First-principles data

La2CoNi intermetallic (space group R3m), pressure: 2 GPa by DFT-PBE → change in volume -5.371 %
niobium tin sulfide (NbSnS2) (space group P63/mmc), pressure: 6 GPa by DFT-r2SCAN → change in volume -6.242 %
LiScF4 (lithium scandium tetrafluoride) (space group R-3m), pressure: 3 GPa by DFT-PBE → change in volume -4.406 %
rutile-type silicon dioxide, pressure: 12 GPa by DFT-PBE → change in volume -4.016 %
BaSn2PAs (space group P4mm), at 3 GPa by DFT-r2SCAN → change in volume -7.201 %
Rb2FBr (space group P4/mbm), pressure: 4 GPa by DFT-PBE → change in volume -17.60 %
scandium indium nitride (Sc6InN7) (space group R-3m), pressure: 2 GPa by DFT-PBEsol → change in volume -0.931 %
MgGeO3 (space group I4/mcm), at 7.5 GPa by DFT-PBE → change in volume -3.743 %
wurtzite InP (space group P63mc), at 1 GPa by DFT-PBE → change in volume -1.598 %
CuSbOSe (space group R3m), pressure: 8 GPa by DFT-PBEsol → change in volume -8.362 %
Ti2TaNbCo8 intermetallic (space group R3m), pressure: 7.5 GPa by DFT-PBEsol → change in volume -2.787 %
LiCu4PAs2 (space group P4/mmm), pressure: 8 GPa by DFT-PBEsol → change in volume -14.65 %
barium chromium antimonide (BaCrSb2) (space group I4/mmm), pressure: 6 GPa by DFT-PBE → change in volume -11.09 %
In5Bi3 intermetallic (space group I4/mcm), pressure: 2 GPa by DFT-r2SCAN → change in volume -4.074 %
BaHfH6 (space group R-3m), at 6 GPa by DFT-PBE → change in volume -6.383 %
ordered Sn0.5Ge0.5N (space group I-42d), pressure: 9 GPa by DFT-PBE → change in volume -8.109 %
Cu2PI (space group P-6m2), at 3 GPa by PBE+D3(BJ) → change in volume -5.883 %
WC-type tantalum mononitride, pressure: 3 GPa by DFT-PBEsol → change in volume -0.808 %
hcp magnesium metal (space group P63/mmc), pressure: 1.5 GPa by DFT-r2SCAN → change in volume -3.422 %
lutetium titanium oxide (Lu4Ti3O12) (space group R-3), pressure: 8 GPa by DFT-r2SCAN → change in volume -4.393 %
ordered InTe0.5Se0.5 (space group R3m), pressure: 8 GPa by r2SCAN+D3(BJ) → change in volume -16.57 %
In2Ga2SSe3 (space group P3m1), at 2 GPa by r2SCAN+D3(BJ) → change in volume -5.558 %
ordered Sn1.5Si1.5P4 (space group P-6), pressure: 1 GPa by DFT-PBEsol → change in volume -1.766 %
hcp Zn (space group P63/mmc), at 10 GPa by DFT-r2SCAN → change in volume -9.711 %
lead titanium tin oxide (Pb2TiSnO6) (space group P4/mmm), pressure: 15 GPa by DFT-PBEsol → change in volume -6.996 %
CoPSe3 (space group R-3), pressure: 4 GPa by r2SCAN+rVV10 → change in volume -8.457 %
Si3P4 (space group P63/m), pressure: 1.5 GPa by DFT-PBE → change in volume -1.886 %
Pb3GeSn2 (space group P3m1), pressure: 6 GPa by DFT-r2SCAN → change in volume -11.41 %
Ge2SiC (space group P3m1), at 1 GPa by rev-vdW-DF2 → change in volume -1.713 %
ordered Ta0.25Nb0.75N (space group P3m1), pressure: 9 GPa by DFT (LDA) → change in volume -2.449 %
potassium lithium tantalum oxide (KLiTa2O6) (space group R3), pressure: 6 GPa by DFT-PBEsol → change in volume -5.876 %
ScTaO4 (scandium tantalate) (space group P-4m2), pressure: 7.5 GPa by DFT-PBEsol → change in volume -3.501 %